First-principles data

hydroxylated monoclinic ZrO2(-111), with 4.5 bridging OH per nm², surface O atom (bonded to 2 Zr, and to C of the adsorbate; 0.6 Å below the adsorbate-free surface's top heavy atom) beside intact adsorbed CF3COOH, coverage 0.75 per nm² / r2SCAN ΔSCF on r2SCAN+rVV10 geometries (remark: its lab check passed, but had no case like this; at best metastable, as a reacted form is lower; a bond of the surface opens) / core-level O 1s binding energy (from the vacuum level of the adsorbate-free surface, calibrated to one measured line) 536.41 eV / core-level O 1s binding-energy shift (relative to the substrate's own line) 1.75 eV / initial-state part of the O 1s shift (relative to the substrate's own line) 1.10 eV / final-state (screening) part of the O 1s shift (relative to the substrate's own line) 0.65 eV
hydroxylated anatase TiO2(001), with 4.7 terminal OH per nm², O atom (in C4H11O3Ti; bonded to C and Ti, and to Ti of the surface) of the adsorbed product of the step O-Ti(OEt)3* + H2O → O-Ti(OH)(OEt)2* + EtOH (earlier: Ti(OEt)4 monomer binds at O-H and loses OEt as EtOH), coverage 0.78 per nm² / r2SCAN ΔSCF on r2SCAN+rVV10 geometries (remark: its lab check passed, but had no case like this; the real surface's full reconstruction is left out; the product may have lower forms) / core-level O 1s binding energy (from the vacuum level of the adsorbate-free surface, calibrated to one measured line) 537.00 eV / core-level O 1s binding-energy shift (relative to the substrate's own line) 1.34 eV / initial-state part of the O 1s shift (relative to the substrate's own line) 0.49 eV / final-state (screening) part of the O 1s shift (relative to the substrate's own line) 0.85 eV
aminated monoclinic HfO2(001), with 3.8 bridging NH2 and 3.8 bridging OH per nm², O atom (bonded to H and C, and to Hf of the surface; accepting an H bond from N, donating an H bond to O) of intact adsorbed iPrOH, coverage 0.95 per nm² / HSE06 ΔSCF on r2SCAN+rVV10 geometries (remark: its lab check passed, but had no case like this; the surface is metastable, as it has a lower form) / core-level O 1s binding energy (from the vacuum level of the adsorbate-free surface, calibrated to one measured line) 537.72 eV / core-level O 1s binding-energy shift (relative to the substrate's own line) 3.03 eV
hydroxylated β-Ga2O3(010), with 5.8 terminal OH and 5.8 bridging OH per nm², O atom (in C4H10GaO3; bonded to 2 O; accepting an H bond from O) of the adsorbed product of the step O-GaEt2* + O3 → O-GaEt(CH2CH2-OOOH)* (earlier: GaEt3 binds at O-H and loses Et as C2H6), coverage 0.73 per nm² / PBEsol ΔSCF on r2SCAN+rVV10 geometries (remark: its lab check passed, but had no case like this; the product may have lower forms; less sure, as electrons probably drifted into a level that the hole pulls down) / core-level O 1s binding energy (from the vacuum level of the adsorbate-free surface, calibrated to one measured line) 540.03 eV / core-level O 1s binding-energy shift (relative to the substrate's own line) 4.26 eV
clean GaN(10-10), O atom (bonded to O, and to Ga of the surface) of intact adsorbed O3, adsorbed at an areal density of 1.01/nm² / r2SCAN ΔSCF on r2SCAN+rVV10 geometries (remark: its lab check passed, but had no case like this; at best metastable, as a reacted form is lower; less sure, as electrons probably drifted into a level that the hole pulls down) / core-level O 1s binding energy (from the vacuum level of the adsorbate-free surface, calibrated to one measured line) 536.60 eV
hydroxylated α-Al2O3(0001), with 15.3 bridging OH per nm², surface O atom (bonded to 2 Al, and to In of the adsorbate; level with the adsorbate-free surface's top heavy atom; one of 2 alike) beside the adsorbed product of the step O-H* + O-InMe2* → (O)2InMe* + CH4 (earlier: InMe3 binds at O-H and loses Me as CH4), coverage 0.73 per nm² / HSE06 ΔSCF on r2SCAN+rVV10 geometries (remark: its lab check passed, but had no case like this; the product may have lower forms) / core-level O 1s binding energy (from the vacuum level of the adsorbate-free surface, calibrated to one measured line) 533.53 eV / core-level O 1s binding-energy shift (relative to the substrate's own line) -0.63 eV
α-cristobalite SiO2(101) with 4.9 Q³ silanols/nm², O atom (in C4H10BO2; bonded to B and C; one of 2 alike) of the adsorbed product of the step O-H* + B(OEt)3 → O-B(OEt)2* + EtOH, adsorbed at an areal density of 0.61/nm² / r2SCAN ΔSCF on r2SCAN+rVV10 geometries (remark: its lab check passed, but had no case like this; the product may have lower forms) / core-level O 1s binding energy (from the vacuum level of the adsorbate-free surface, calibrated to one measured line) 538.03 eV / core-level O 1s binding-energy shift (relative to the substrate's own line) 0.06 eV / initial-state part of the O 1s shift (relative to the substrate's own line) -0.10 eV / final-state (screening) part of the O 1s shift (relative to the substrate's own line) 0.16 eV
bare hexagonal La2O3(0001), O atom (in C5H7O2; bonded to C, and to 2 La of the surface) of reacted acetylacetone (enol) (split into C5H7O2 (on La) and H (on O)), coverage 0.83 per nm² / HSE06 ΔSCF on r2SCAN+rVV10 geometries (remark: its lab check passed, but had no case like this; other products may be lower; a little less sure, as it converged slowly) / core-level O 1s binding energy (from the vacuum level of the adsorbate-free surface, calibrated to one measured line) 536.12 eV